Task: estimate the DFT (PBEsol) result for the band of the bend of OH bonded to two Hf (mixed with the symmetric Hf-O stretch of OH bonded to two Hf; the 6th highest in wavenumber of 6 such; 2 modes per cell) on amorphous HfO$_2$ surface with 6.7 OH groups per nm² (computational cell 1.2 nm² in area) (remark: such values missed their lab check in r2SCAN+rVV10; one small patch, and a learned potential made the glass; less sure, as it couples to atoms that were held).
Answer: harmonic wavenumber (intensity-weighted mean) 455 cm-1

Task: estimate the DFT (r2SCAN) result for an O atom (bonded to 1 In and 3 Zn; 3.11 Å from the defect) at interstitial H (charge -1; as H on metal; nearest metals Zn at 1.6 Å, Zn at 1.7 Å, In at 3.1 Å, In at 3.4 Å and Zn at 3.4 Å) in amorphous phase of In-Ga-Zn-O with 5:1:6 cation stoichiometry (remark: such values missed their lab check; a learned potential made the glass; usually not the lowest form at this charge; includes a lasting rearrangement of the glass).
Answer: quadrupole coupling C_Q of ¹⁷O -1.01 MHz and field-gradient asymmetry η 0.73

Q: What does rev-vdW-DF2//r2SCAN+rVV10 give for the reaction N-GaEt2* + NH3 + NH3 → N-GaEt(NH2)* + C2H6 + NH3 (co-reactant's ligand exchange; following N-H* + GaEt3 → N-GaEt2* + C2H6; the grafted Ga is bonded to one N and one NH2 of the surface) on β-Si$_3$N$_4$(0001) with NH$_2$ at 6.0 × 10¹⁴ cm⁻² and NH at 6.0 × 10¹⁴ cm⁻² (simulation box cross-sectional area: 1.50 nm2) (remark: not checked against measurements; other bonds change too)?
A: The reaction energy (from the separated reactants to the separated products) is -0.52 eV and the desorption energy of both gaseous products is 0.39 eV.

Q: What does PW6B95-D3(BJ)//ωB97X-D3(BJ) give for the post-reaction complex of the ligand exchange Rh(CH$_2$CHCH$_2$)$_3$ + GeH$_4$ → RhH(CH$_2$CHCH$_2$)$_2$ + GeH$_3$CH$_2$CHCH$_2$ in the gas phase (multiplicity: singlet) (remark: not checked against measurements)?
A: The enthalpy at 298 K relative to the separated reactants is -1.3 kJ/mol.

Task: estimate the DD-r2SCAN result for the P$_{\mathrm{Si}}$–Mg$_{\mathrm{Si}}$ pair in low quartz (silica) (μ$_{tot}$(q = -2) = 1 μB, μ$_{tot}$(q = -3) = 0 μB) (remark: one charge is never the lowest (negative U); the pair isn't bound at some charges; an unsure charge correction; one vibration describes it poorly; such values missed their lab check).
Answer: Huang Rhys factor (charge -2, from the geometry of charge -3) 58, effective phonon energy (charge -2, along the -2/-3 configuration coordinate) 50 meV, Huang Rhys factor (charge -3, from the geometry of charge -2) 47, effective phonon energy (charge -3, along the -2/-3 configuration coordinate) 61 meV and emission width at 0 K (hole capture at charge -3) 0.53 eV

Task: estimate the r2SCAN+rVV10 result for a surface Zr atom (bonded to 6 O, and to N of the adsorbate; 1.1 Å below the adsorbate-free surface's top heavy atom) beside the adsorbed product of the step O-H* + Ta(NtBu)(NEt2)3 → O-Ta(NtBu)(NEt2)2* + HNEt2 on hydroxylated monoclinic ZrO2(-111), with 4.5 bridging OH per nm² (coverage 0.75 per nm²) (remark: the product may have lower forms).
Answer: shortest bond length Zr-O 2.11 Å, longest bond length Zr-O 2.28 Å and bond length Zr-N (to the adsorbate) 2.25 Å

Q: What does harmonic transition-state theory on RPBE//rev-vdW-DF2 give for Rh(CH$_2$CHCH$_2$)$_3$* → Rh(CH$_2$CHCH$_2$)$_2$(CH$_2$CHCH)* + H* on Rh(211) already carrying 7.3 × 10¹⁴ CO/cm² (slab area 1.78 × 10⁻¹⁴ cm² per cell) (remark: the barrier may be too high, as the path starts above the reactants' lowest state; any barrier to entering the layer is left out; may be too fast, as any rise to the separated fragments isn't counted)?
A: The log10 of the reaction probability per collision from the gas (300 °C, if the layer doesn't block it) is -31.9.

Task: estimate the RPBE + transition-state theory with a kT/h prefactor result for O vacancy in the vicinity of the a-SiO$_2$/a-La$_2$O$_3$ interface (1.2 Å into the amorphous SiO2 from interface 1, total charge 0, reaction: Si-Si + H2O → Si-OH + H-Si) (remark: one path at one site in one model; a route with other bond changes is lower; the reactants have a lower arrangement; not checked against measurements).
Answer: log10 of the zero-point-corrected forward rate per second (at 125 °C) -6.5 and log10 of the zero-point-corrected forward rate per second (at 400 °C) 1.7

Q: What does PBEsol on HSE06 geometries give for the V$_{\mathrm{Ga}}$–Zn$_{\mathrm{Ga}}$ pair in gallium nitride (charge -1, spin 3/2, about C1 symmetry, nucleus: Ga with 4 N at 1.93 to 1.95 Å, 3.86 Å from the atom with the most spin)?
A: The quadrupole coupling eQVzz/h of ⁶⁹Ga is 10.6 MHz and the net spin on the atom (in its Voronoi cell) is -0.001 electrons.

Q: What does HSE06 (partly with r2SCAN force constants) + T-matrix give for Pd$_{\mathrm{Si}}$ in 4H-silicon carbide [P6$_3$mc] (4H, hexagonal Si site, charge state +2) (remark: not checked against measurements; the defect's scattering is probably a little low; a charged defect's resonance can depend on the cell's size; from a small supercell, whose images affect the defect strongly)?
A: The lowest resonant phonon-scattering frequency (sharp or broad, from the scattering phase shifts) is 4.3 THz.

Q: What does hybrid DFT (HSE06) give for the Li$_{\mathrm{i}}$–Zn$_{\mathrm{Ga}}$ pair in β-gallium oxide [C2/m] (charge +1, spin 1/2, on the Ga site with 4 O at a mean 1.84 Å, about C1 symmetry, nucleus: Zn with 4 O at 1.85 to 2.02 Å and 1 Li at 2.27 Å, part of the defect, 1.92 Å from the atom with the most spin) (remark: the isotropic part lacks core polarization)?
A: The isotropic ⁶⁷Zn hyperfine coupling a is -14.0 MHz and the axial ⁶⁷Zn hyperfine coupling b (A∥ = a + 2b) is -1.19 MHz.

Task: estimate the r2SCAN+rVV10 with HSE06 band edges result for Al$_{\mathrm{i}}$ in monoclinic arsenic triselenide (remark: a lower state may be missing; a further charge may be stable).
Answer: lowest stable charge -1 e